Relaxed structures from a DFT study of interstitial H near the interface of SiO2 on GaN(1-100)

They can include metastable forms and reference structures, such as a clean host or a free molecule. Learned potentials proposed many of the starting structures, and made any amorphous part.

A periodic cell (Ga80H5N80O70Si35, charge +1), relaxed in r2SCAN:
270
Lattice="12.7344 0 0 0 10.3688 0 -0.7418 0.9081 25.2844" pbc="T T T"
N 10.898 4.724 0.407
Ga 10.921 2.759 0.589
N 4.579 4.849 0.619
Ga 10.939 7.951 0.64
Ga 1.386 8.055 0.6
N 10.852 9.909 0.632
N 1.457 10.055 0.593
Ga 1.383 2.824 0.687
N 7.718 4.618 0.682
N 1.394 4.769 0.664
Ga 7.75 8.014 0.694
Ga 4.549 8.039 0.825
N 4.615 10.013 0.82
Ga 4.582 2.919 0.856
N 7.696 9.998 0.899
Ga 7.741 2.719 0.953
Ga 12.514 0.25 1.508
Ga 9.35 5.377 1.542
Ga 12.48 5.445 1.474
N 2.985 2.235 1.65
N 12.508 2.201 1.576
Ga 2.958 5.495 1.597
N 9.347 7.324 1.618
N 12.549 7.395 1.584
Ga 9.359 0.212 1.724
Ga 2.966 0.28 1.697
N 9.397 2.158 1.689
Ga 6.181 5.436 1.657
N 2.915 7.435 1.673
N 6.169 7.379 1.68
Ga 6.149 0.271 1.85
N 6.105 2.216 1.822
N 12.504 4.796 3.342
Ga 12.507 2.836 3.421
N 2.971 4.813 3.422
N 9.347 4.778 3.404
Ga 12.53 8.014 3.428
N 12.525 9.979 3.371
Ga 9.369 2.828 3.511
Ga 2.964 2.86 3.504
N 6.153 4.806 3.485
Ga 2.937 8.031 3.512
Ga 6.161 8.002 3.533
Ga 9.352 7.976 3.468
N 9.349 9.935 3.517
N 2.964 9.99 3.492
Ga 6.147 2.86 3.616
N 6.145 9.953 3.605
Ga 1.349 5.435 4.343
Ga 10.944 5.425 4.348
Ga 10.961 0.228 4.386
Ga 1.347 0.254 4.377
N 1.357 2.211 4.365
N 4.533 2.206 4.446
N 7.773 2.19 4.431
N 10.954 2.185 4.396
Ga 4.545 5.447 4.403
Ga 7.771 5.426 4.392
N 1.353 7.385 4.41
N 4.539 7.392 4.417
N 7.765 7.37 4.415
N 10.956 7.374 4.383
Ga 7.771 0.231 4.458
Ga 4.535 0.252 4.465
Ga 1.361 2.839 6.219
Ga 10.936 2.832 6.235
N 1.362 4.793 6.184
N 4.556 4.797 6.23
N 7.76 4.786 6.223
N 10.934 4.787 6.191
Ga 10.954 8.01 6.237
N 1.365 9.976 6.207
N 10.948 9.964 6.217
Ga 4.549 2.845 6.276
Ga 7.765 2.833 6.27
Ga 1.367 8.02 6.255
Ga 4.544 8.019 6.272
Ga 7.758 8.011 6.264
N 4.542 9.969 6.269
N 7.756 9.963 6.27
N 2.947 2.196 7.139
N 12.516 2.192 7.144
Ga 2.948 5.434 7.14
Ga 12.515 5.427 7.147
N 6.16 2.196 7.154
N 9.354 2.192 7.174
Ga 6.163 5.428 7.153
Ga 9.355 5.421 7.155
N -0.202 7.379 7.199
N 2.95 7.386 7.197
N 6.146 7.378 7.162
N 9.364 7.373 7.152
Ga -0.21 10.606 7.161
Ga 2.944 10.611 7.167
Ga 6.148 10.608 7.165
Ga 9.361 10.605 7.161
Ga -0.228 2.834 8.98
Ga 2.956 2.836 8.97
Ga 6.163 2.839 8.993
Ga 9.34 2.833 9.022
N -0.224 4.79 8.983
N 2.951 4.793 8.965
N 6.167 4.792 8.986
N 9.35 4.782 8.99
Ga 6.14 8.014 9.01
Ga 9.368 8.014 8.991
N -0.209 9.964 8.986
N 2.951 9.969 8.988
N 6.141 9.964 8.98
N 9.35 9.97 8.986
Ga -0.183 8.015 9.06
Ga 2.952 8.024 9.062
N 1.365 2.175 9.855
N 4.562 2.183 9.859
N 7.737 2.209 9.947
N 10.93 2.197 9.935
Ga 4.554 5.439 9.876
Ga 7.766 5.404 9.937
Ga 1.366 5.453 9.909
N 7.762 7.356 9.857
N 10.95 7.364 9.947
Ga 1.374 10.579 9.939
Ga 4.547 10.592 9.91
Ga 7.735 10.622 9.877
Ga 10.943 10.607 9.912
Ga 10.927 5.411 9.95
N 4.546 7.389 9.977
N 1.397 7.398 10.076
Ga 1.372 2.867 11.636
Ga 7.77 8.031 11.646
Ga 4.548 2.843 11.664
N 1.356 4.83 11.714
N 4.557 4.8 11.676
N 4.527 9.956 11.726
N 7.718 9.976 11.672
N 10.944 9.95 11.723
Ga 7.709 2.831 11.815
Ga 10.937 2.846 11.778
N 7.783 4.773 11.793
N 10.904 4.793 11.798
Ga 4.57 8.022 11.849
Ga 10.955 8.002 11.775
N 1.381 9.93 11.759
Ga 1.408 8.011 12.022
N 2.945 2.224 12.516
N -0.169 2.144 12.61
N 9.334 2.145 12.641
N 6.246 7.331 12.609
N 9.318 7.418 12.649
Ga 9.322 10.58 12.596
N 6.086 2.137 12.719
Ga 2.979 5.411 12.655
Ga 6.143 5.376 12.653
Ga -0.207 10.544 12.696
Ga 6.13 10.543 12.668
Ga 2.956 10.613 12.721
Ga -0.218 5.367 12.752
Ga 9.34 5.437 12.808
N -0.246 7.32 12.908
N 3.096 7.367 13.109
H 9.363 2.421 13.625
Si 0.03 2.758 14.243
Si 2.888 2.861 14.162
O 2.878 4.448 14.156
O 5.988 4.406 14.183
O 6.09 9.535 14.19
O 9.159 9.771 14.192
H 2.879 10.274 14.196
Si 5.751 2.834 14.327
O -0.194 4.34 14.254
Si 6.37 7.962 14.259
Si 9.216 8.176 14.259
O -0.231 9.614 14.271
Si 12.148 8.073 14.517
O 9.473 5.026 14.581
O 1.502 2.294 14.779
O 4.267 2.35 14.818
O 5.206 7.075 14.949
Si 3.629 7.481 14.893
O 7.827 7.592 14.892
O 10.603 7.747 14.944
O 11.642 1.926 15.055
O 6.664 2.145 15.433
O 3.682 8.918 15.69
O 0.167 7.383 15.76
O 2.848 6.45 15.857
Si 9.364 4.714 16.155
O 7.903 4.135 16.501
Si 11.373 2.303 16.6
O 10.392 3.553 16.615
Si 7.274 2.701 16.816
O 8.253 1.477 17.133
O 9.606 5.891 17.237
O 0.048 2.724 17.258
Si 3.896 9.175 17.293
O 10.787 1.046 17.427
Si 0.096 7.598 17.377
Si 2.783 6.427 17.488
O 0.399 9.177 17.572
O 2.797 10.307 17.67
O 1.242 6.6 17.949
O 3.629 7.722 17.982
O 5.289 9.647 18.004
O 6.312 2.959 18.075
Si 9.361 1.083 18.194
O 3.42 5.109 18.17
O 11.476 7.309 18.19
Si 1.432 10 18.486
Si 10.115 6.551 18.613
Si 0.431 2.516 18.811
O 9.036 10.029 18.807
O 0.808 0.976 19.083
O 1.64 3.477 19.145
O 8.932 7.512 19.146
O 9.391 2.244 19.331
Si 3.107 4.028 19.342
O 4.152 2.807 19.377
Si 5.738 2.568 19.518
Si 5.631 9.861 19.599
O 11.935 2.953 19.745
O 1.817 9.012 19.686
Si 8.55 8.906 19.839
O 6.049 1.031 19.863
O 10.435 5.606 19.921
O 6.936 8.991 20.053
Si 10.586 2.405 20.414
O 4.31 9.572 20.522
O 6.367 3.443 20.748
O 3.162 4.674 20.819
Si 2.908 8.798 20.832
O 3.284 7.249 20.939
O 10.893 0.923 20.956
O 8.17 5.349 21.17
O 5.492 5.872 21.229
O 9.416 9.101 21.218
Si 9.774 5.089 21.312
O 10.085 3.505 21.484
Si 6.691 4.817 21.527
Si 3.889 5.905 21.518
O 12.057 9.001 21.778
Si 10.706 9.92 21.78
O 2.074 9.207 22.153
O 10.359 5.775 22.7
Si 0.583 9.311 22.782
O 3.514 5.787 23.111
O 0.3 10.898 23.118
O 6.687 4.696 23.169
O 10.508 10.435 23.302
O 2.608 1.02 23.832
O 8.21 11.159 23.816
O 8.28 6.633 23.933
O 5.416 11.013 23.865
Si 9.89 6.485 24.085
O 5.642 6.862 24.137
O 0.561 8.45 24.149
Si 6.909 5.889 24.239
Si 9.766 1.071 24.277
Si 1.048 1.331 24.264
O 10.097 2.638 24.356
O 0.76 2.896 24.361
H 5.287 2.999 24.396
Si 4.049 6.648 24.355
O 10.453 7.944 24.36
Si 6.84 1.131 24.549
Si 4.024 1.2 24.497
O 4.245 2.877 24.508
O 3.478 8.125 24.516
H 7.07 8.785 24.459
O 6.684 2.736 24.654
H 0.681 6.013 24.981

A periodic cell (Ga80H5N80O70Si35, net moment 1 μB), relaxed in r2SCAN:
270
Lattice="12.7344 0 0 0 10.3688 0 -0.7418 0.9081 25.2844" pbc="T T T"
N 10.898 4.718 0.393
Ga 10.914 2.751 0.584
N 4.581 4.856 0.626
Ga 10.936 7.947 0.642
Ga 1.384 8.056 0.604
N 10.852 9.904 0.63
N 1.472 10.057 0.58
Ga 1.399 2.82 0.689
N 7.718 4.628 0.678
N 1.4 4.767 0.657
Ga 7.752 8.025 0.683
Ga 4.549 8.044 0.815
N 4.623 10.036 0.805
Ga 7.746 2.724 0.942
Ga 4.594 2.939 0.912
N 7.701 10 0.885
Ga 12.514 0.247 1.504
Ga 9.351 5.376 1.544
Ga 12.479 5.438 1.472
N 12.518 2.198 1.558
Ga 2.956 5.5 1.606
N 9.344 7.325 1.613
N 12.55 7.392 1.579
Ga 9.357 0.218 1.725
Ga 2.971 0.293 1.706
N 2.985 2.245 1.678
N 9.408 2.163 1.704
Ga 6.192 5.448 1.663
N 2.918 7.442 1.666
N 6.167 7.39 1.673
Ga 6.166 0.267 1.845
N 6.11 2.209 1.812
N 12.507 4.792 3.339
Ga 12.511 2.832 3.416
N 2.973 4.816 3.428
N 9.35 4.778 3.406
Ga 12.531 8.012 3.427
N 12.53 9.976 3.365
Ga 9.376 2.828 3.516
Ga 2.961 2.864 3.525
N 6.155 4.804 3.484
Ga 2.941 8.031 3.513
Ga 6.162 8.003 3.532
Ga 9.353 7.974 3.466
N 9.352 9.933 3.516
N 2.969 9.988 3.493
Ga 6.152 2.857 3.616
N 6.148 9.954 3.602
Ga 1.349 5.433 4.347
Ga 10.947 5.422 4.348
Ga 10.964 0.225 4.384
Ga 1.349 0.251 4.379
N 1.354 2.207 4.375
N 7.776 2.187 4.433
N 10.962 2.182 4.4
Ga 4.549 5.447 4.407
Ga 7.775 5.424 4.395
N 1.356 7.385 4.41
N 4.543 7.392 4.419
N 7.765 7.368 4.415
N 10.957 7.372 4.382
Ga 7.775 0.229 4.459
Ga 4.54 0.252 4.466
N 4.539 2.206 4.452
Ga 1.36 2.836 6.225
Ga 10.94 2.83 6.237
N 1.364 4.791 6.191
N 4.559 4.795 6.237
N 7.762 4.784 6.229
N 10.937 4.785 6.195
Ga 10.956 8.007 6.236
N 1.368 9.973 6.212
N 10.95 9.961 6.22
Ga 4.553 2.843 6.28
Ga 7.768 2.831 6.271
Ga 1.369 8.017 6.257
Ga 4.546 8.017 6.274
Ga 7.759 8.008 6.264
N 4.546 9.967 6.273
N 7.758 9.96 6.274
N 2.95 2.193 7.145
Ga 2.95 5.432 7.143
N 6.164 2.193 7.162
N 9.357 2.19 7.179
N 12.518 2.189 7.155
Ga 6.165 5.426 7.156
Ga 9.358 5.419 7.157
Ga 12.517 5.425 7.151
N -0.2 7.376 7.204
N 2.953 7.384 7.203
N 6.149 7.376 7.169
N 9.366 7.37 7.157
Ga -0.208 10.603 7.162
Ga 2.947 10.608 7.168
Ga 6.151 10.605 7.168
Ga 9.364 10.603 7.162
Ga -0.226 2.832 8.985
Ga 2.958 2.834 8.971
Ga 6.166 2.837 8.996
Ga 9.342 2.83 9.023
N -0.222 4.788 8.993
N 2.953 4.791 8.975
N 6.17 4.79 8.995
N 9.352 4.78 8.998
Ga 6.142 8.012 9.012
Ga 9.37 8.012 8.991
N -0.207 9.961 8.993
N 2.954 9.966 8.995
N 6.144 9.962 8.988
N 9.352 9.967 8.992
Ga -0.181 8.012 9.061
Ga 2.954 8.021 9.064
N 1.367 2.172 9.863
N 4.564 2.18 9.867
N 10.932 2.195 9.945
Ga 4.557 5.437 9.88
Ga 7.768 5.402 9.939
Ga 1.368 5.451 9.912
N 7.764 7.355 9.866
Ga 1.377 10.576 9.941
Ga 4.549 10.589 9.913
Ga 7.737 10.62 9.88
Ga 10.944 10.605 9.914
N 7.74 2.207 9.956
Ga 10.929 5.408 9.953
N 4.549 7.387 9.988
N 10.952 7.362 9.955
N 1.399 7.395 10.086
Ga 1.374 2.866 11.639
Ga 4.55 2.842 11.664
N 1.358 4.828 11.723
N 4.56 4.8 11.685
Ga 7.772 8.029 11.651
N 10.946 9.949 11.731
N 4.529 9.955 11.736
N 7.72 9.975 11.681
Ga 7.712 2.83 11.816
Ga 10.938 2.845 11.781
N 7.786 4.773 11.802
N 10.905 4.792 11.808
Ga 10.956 8 11.775
N 1.384 9.929 11.767
Ga 4.572 8.02 11.854
Ga 1.41 8.008 12.02
N 2.948 2.224 12.526
N -0.166 2.142 12.62
N 6.249 7.33 12.623
Ga 9.324 10.58 12.6
N 6.087 2.137 12.725
N 9.335 2.144 12.65
Ga 2.981 5.411 12.658
Ga 6.146 5.374 12.657
N 9.321 7.417 12.66
Ga -0.205 10.541 12.698
Ga 6.132 10.542 12.672
Ga 2.959 10.611 12.726
Ga -0.216 5.365 12.755
Ga 9.342 5.435 12.812
N -0.245 7.319 12.916
N 3.102 7.364 13.129
H 9.363 2.422 13.634
Si 0.035 2.758 14.247
Si 2.892 2.862 14.166
O 2.882 4.45 14.165
O 5.992 4.408 14.194
O 6.094 9.537 14.202
O 9.168 9.773 14.201
H 2.885 10.282 14.204
Si 5.754 2.835 14.326
O -0.193 4.34 14.264
Si 6.375 7.964 14.267
Si 9.22 8.177 14.265
O -0.231 9.615 14.281
Si 12.149 8.072 14.517
O 9.468 5.016 14.59
O 1.506 2.299 14.791
O 4.271 2.355 14.83
Si 3.635 7.473 14.9
O 7.833 7.598 14.905
O 5.216 7.081 14.972
O 10.607 7.747 14.957
O 11.65 1.925 15.068
O 6.674 2.142 15.427
O 3.675 8.911 15.703
O 0.174 7.382 15.762
O 2.862 6.44 15.875
Si 9.366 4.708 16.162
O 7.91 4.125 16.526
Si 11.381 2.301 16.609
O 10.4 3.553 16.629
Si 7.277 2.688 16.813
O 8.259 1.465 17.127
O 9.609 5.89 17.239
O 0.056 2.717 17.275
Si 3.898 9.168 17.3
O 10.794 1.044 17.439
Si 0.099 7.599 17.375
Si 2.786 6.425 17.501
O 0.401 9.18 17.573
O 2.803 10.304 17.684
O 1.243 6.603 17.955
O 3.634 7.717 17.999
O 5.293 9.64 18.01
O 6.301 2.926 18.066
Si 9.363 1.081 18.197
O 3.414 5.109 18.202
O 11.478 7.312 18.189
Si 1.435 9.993 18.493
Si 10.119 6.55 18.613
Si 0.429 2.506 18.828
O 9.032 10.03 18.815
O 0.816 0.968 19.1
O 8.935 7.513 19.142
O 1.633 3.472 19.174
O 9.384 2.248 19.326
O 4.144 2.79 19.374
Si 3.104 4.014 19.36
Si 5.734 2.554 19.516
Si 5.629 9.847 19.607
O 1.818 8.99 19.681
O 11.93 2.942 19.756
Si 8.552 8.901 19.844
O 6.034 1.019 19.878
O 10.443 5.605 19.918
O 6.937 8.98 20.056
Si 10.572 2.402 20.419
O 4.309 9.536 20.524
O 6.362 3.446 20.729
Si 2.901 8.773 20.835
O 10.871 0.916 20.95
O 3.173 4.635 20.851
O 3.258 7.218 20.956
O 8.168 5.349 21.139
O 5.488 5.869 21.208
O 9.414 9.091 21.222
Si 9.771 5.093 21.308
O 10.076 3.507 21.481
Si 6.694 4.816 21.518
Si 3.894 5.888 21.53
O 12.057 9.006 21.766
Si 10.7 9.916 21.787
O 2.062 9.193 22.144
O 10.358 5.782 22.688
Si 0.575 9.315 22.78
O 6.687 4.697 23.145
O 3.522 5.739 23.127
O 0.308 10.91 23.104
O 10.523 10.432 23.303
O 2.634 0.943 23.781
H 3.44 3.3 23.801
O 8.215 11.117 23.804
O 8.276 6.618 23.912
O 5.43 11.094 23.851
Si 9.884 6.481 24.084
O 5.639 6.846 24.112
O 0.553 8.459 24.144
Si 6.908 5.872 24.234
Si 9.759 1.06 24.278
Si 1.085 1.309 24.258
O 10.114 2.623 24.347
O 0.895 2.896 24.352
Si 4.055 6.636 24.366
O 10.441 7.945 24.35
Si 4.027 1.201 24.486
Si 6.866 1.195 24.544
O 4.017 2.926 24.489
O 3.48 8.114 24.502
H 7.048 8.764 24.452
O 6.824 2.769 24.662
H 0.685 6.02 24.977

A periodic cell (Ga80H5N80O70Si35, charge -1), relaxed in r2SCAN:
270
Lattice="12.7344 0 0 0 10.3688 0 -0.7418 0.9081 25.2844" pbc="T T T"
N 10.882 4.714 0.416
Ga 10.899 2.745 0.588
Ga 10.931 7.951 0.636
Ga 1.397 8.069 0.596
N 1.457 10.062 0.606
Ga 1.402 2.825 0.69
N 7.7 4.636 0.676
N 1.392 4.774 0.673
N 4.562 4.873 0.662
Ga 7.727 8.034 0.684
N 10.845 9.907 0.659
Ga 4.585 2.926 0.8
Ga 4.55 8.072 0.8
N 4.619 10.029 0.834
Ga 7.721 2.729 0.932
N 7.694 10.003 0.901
Ga 12.517 0.261 1.494
Ga 9.32 5.38 1.522
Ga 12.474 5.447 1.456
N 12.505 2.211 1.577
Ga 6.16 5.45 1.633
Ga 2.966 5.508 1.599
N 9.337 7.331 1.617
N 12.546 7.399 1.583
Ga 9.338 0.234 1.72
Ga 2.985 0.305 1.688
N 9.396 2.177 1.723
N 2.977 2.255 1.689
N 2.912 7.449 1.683
N 6.16 7.393 1.692
Ga 6.143 0.291 1.831
N 6.109 2.229 1.836
N 12.501 4.812 3.347
Ga 12.506 2.849 3.41
N 2.965 4.835 3.447
N 9.342 4.799 3.411
Ga 12.529 8.03 3.414
N 12.525 9.995 3.378
Ga 9.368 2.847 3.512
Ga 2.964 2.881 3.501
N 6.153 4.828 3.494
Ga 6.157 8.024 3.518
Ga 9.347 7.992 3.451
Ga 2.937 8.052 3.501
N 2.963 10.009 3.504
N 9.347 9.951 3.526
Ga 6.149 2.88 3.602
N 6.147 9.973 3.611
Ga 10.94 5.444 4.335
Ga 1.347 5.455 4.338
Ga 10.959 0.248 4.374
Ga 1.349 0.276 4.367
Ga 7.767 0.253 4.449
N 1.352 2.232 4.382
N 7.774 2.212 4.45
N 10.957 2.205 4.41
Ga 7.766 5.447 4.383
Ga 4.548 5.468 4.396
N 1.349 7.406 4.416
N 4.538 7.414 4.427
N 7.763 7.391 4.42
N 10.953 7.394 4.384
Ga 4.539 0.275 4.453
N 4.536 2.229 4.46
Ga 1.36 2.864 6.215
Ga 10.938 2.856 6.232
N 1.361 4.819 6.197
N 4.562 4.823 6.242
N 7.763 4.811 6.232
N 10.934 4.813 6.197
Ga 1.366 8.045 6.246
Ga 10.952 8.034 6.225
N 1.365 10.001 6.214
N 10.948 9.989 6.221
Ga 4.553 2.87 6.271
Ga 7.767 2.858 6.267
Ga 4.546 8.044 6.262
Ga 7.759 8.035 6.252
N 4.545 9.995 6.275
N 7.758 9.987 6.276
N 2.949 2.224 7.145
Ga 2.953 5.46 7.135
Ga 12.514 5.455 7.144
Ga -0.21 0.264 7.153
Ga 2.946 0.269 7.157
Ga 6.151 0.264 7.159
Ga 9.361 0.262 7.154
N 6.163 2.222 7.166
N 9.357 2.219 7.184
N 12.517 2.22 7.156
Ga 9.356 5.447 7.152
Ga 6.168 5.453 7.151
N -0.205 7.407 7.202
N 2.95 7.412 7.198
N 6.149 7.403 7.165
N 9.365 7.399 7.157
Ga -0.225 2.865 8.979
Ga 2.964 2.866 8.965
Ga 6.171 2.865 8.993
Ga 9.344 2.86 9.021
N -0.222 4.822 8.991
N 2.962 4.823 8.972
N 6.181 4.817 8.996
N 9.355 4.81 9
Ga 6.147 8.04 9.001
Ga 9.37 8.041 8.986
Ga 2.955 8.053 9.05
N -0.209 9.995 8.988
N 2.954 9.998 8.988
N 6.146 9.99 8.982
N 9.351 9.997 8.987
Ga -0.185 8.046 9.052
N 1.371 2.209 9.855
N 4.568 2.212 9.864
N 10.934 2.228 9.943
Ga 1.373 5.487 9.898
Ga 4.569 5.463 9.879
N 7.766 7.381 9.861
Ga 1.376 10.613 9.93
Ga 4.55 10.621 9.902
Ga 7.738 10.645 9.876
Ga 10.941 10.637 9.907
N 7.744 2.234 9.957
Ga 7.776 5.428 9.951
Ga 10.929 5.441 9.956
N 4.551 7.413 9.967
N 10.95 7.395 9.954
N 1.396 7.432 10.069
Ga 1.386 2.905 11.631
Ga 4.562 2.866 11.667
N 4.58 4.823 11.687
N 1.371 4.869 11.706
Ga 7.774 8.045 11.651
N 4.531 9.983 11.718
N 7.723 9.993 11.672
N 10.94 9.983 11.721
Ga 7.72 2.854 11.822
Ga 10.944 2.881 11.78
N 7.803 4.795 11.818
N 10.913 4.827 11.81
Ga 4.577 8.048 11.826
Ga 10.95 8.033 11.778
N 1.378 9.971 11.754
Ga 1.408 8.051 12.002
N 2.956 2.25 12.514
N -0.156 2.191 12.604
Ga 2.99 5.449 12.64
N 6.246 7.343 12.604
Ga 9.322 10.605 12.6
N 6.098 2.151 12.721
N 9.345 2.17 12.65
Ga -0.202 5.421 12.739
Ga 6.158 5.381 12.685
N 9.318 7.431 12.662
Ga -0.21 10.594 12.682
Ga 2.959 10.64 12.713
Ga 6.133 10.559 12.662
Ga 9.361 5.445 12.86
N -0.246 7.373 12.911
N 3.092 7.415 13.053
H 9.371 2.446 13.635
O 2.948 4.476 14.133
Si 0.052 2.82 14.232
Si 2.914 2.892 14.158
O -0.129 4.406 14.237
O 6.082 4.386 14.221
O 6.071 9.544 14.18
O 9.131 9.791 14.192
H 2.882 10.296 14.188
Si 5.786 2.818 14.348
Si 6.346 7.972 14.253
Si 9.196 8.196 14.266
O -0.279 9.684 14.261
Si 12.128 8.14 14.518
O 9.546 5.007 14.635
O 1.519 2.351 14.774
O 4.285 2.366 14.815
Si 3.591 7.529 14.841
O 5.164 7.079 14.91
O 7.805 7.604 14.888
O 10.588 7.778 14.947
O 11.652 2.015 15.039
O 6.661 2.04 15.428
O 2.706 6.502 15.691
O 3.671 8.932 15.682
O 0.16 7.513 15.77
Si 9.552 4.606 16.207
O 8.361 3.566 16.454
Si 11.452 2.301 16.622
O 10.889 3.81 16.7
Si 7.277 2.477 16.854
O 10.506 1.131 17.172
O 0.147 2.222 17.345
O 9.37 5.767 17.319
Si 2.694 6.321 17.32
Si 3.867 9.05 17.316
O 7.904 1.105 17.407
Si 0.031 7.551 17.4
O 3.236 4.875 17.754
O 0.305 9.084 17.828
O 2.733 10.123 17.753
O 1.178 6.511 17.857
O 3.637 7.53 17.859
O 6.31 3.074 17.987
O 5.261 9.53 17.998
O 11.361 7.165 18.056
Si 9.282 0.983 18.206
Si 10.026 6.465 18.628
Si 1.468 9.773 18.709
Si 0.511 2.248 18.924
O 9.324 9.919 18.882
O 1.682 3.273 19.153
Si 3.031 4.124 19.198
O 8.886 7.459 19.189
O 9.396 2.191 19.286
O 0.914 0.752 19.395
O 4.213 3.064 19.442
Si 5.763 2.673 19.474
Si 5.619 9.89 19.572
O 5.947 1.094 19.701
O 11.955 2.78 19.723
O 1.978 8.667 19.747
O 10.462 5.572 19.93
Si 8.599 8.878 19.88
O 7.003 9.129 20.008
O 2.906 5.239 20.323
Si 10.569 2.34 20.405
O 4.335 9.587 20.516
O 6.564 3.411 20.672
O 10.801 0.877 21.007
Si 3.05 8.656 20.977
O 5.569 5.867 21.093
O 8.213 5.354 21.168
Si 9.786 5.059 21.326
O 9.418 9.014 21.295
O 3.627 7.276 21.414
O 10.112 3.473 21.453
Si 6.708 4.813 21.484
Si 3.935 5.61 21.584
O 12.075 8.997 21.783
Si 10.698 9.869 21.836
H 4.236 4.16 21.907
O 2.079 9.27 22.129
O 10.365 5.734 22.725
Si 0.611 9.335 22.777
O 6.729 4.685 23.126
O 0.297 10.916 23.119
O 3.302 5.717 23.215
O 10.533 10.388 23.358
O 8.214 11.055 23.826
O 2.62 0.934 23.864
O 8.257 6.63 23.947
O 5.426 11.093 23.893
Si 9.862 6.465 24.09
O 5.573 6.793 24.102
O 0.561 8.472 24.147
Si 6.87 5.864 24.203
Si 9.749 1.04 24.291
Si 1.083 1.325 24.261
Si 3.965 6.622 24.327
O 10.103 2.604 24.364
O 0.767 2.886 24.374
O 10.447 7.918 24.37
Si 6.861 1.192 24.539
Si 4.03 1.328 24.506
O 3.462 8.128 24.533
H 7.005 8.728 24.463
O 4.099 2.916 24.573
O 6.973 2.763 24.662
H 0.703 6.008 24.986
